First-principles data

Compound  System  Functional  Remark  Quadrupole coupling C_Q of ¹⁷O [MHz]
a-InGaZnO4 cooled at a rate of 270 × 10¹² K/s  O atom (bonded to 2 In and 1 Ga; 3.14 Å from the defect) at an O vacancy (charge +2; the missing O was bonded to 1 In, 1 Ga and 1 Zn; nearest metals Zn at 2.1 Å, In at 2.5 Å, Ga at 3.0 Å, Ga at 3.1 Å and Ga at 3.5 Å)  LAK on r2SCAN geometries  such values missed their lab check; a learned potential made the glass  4.16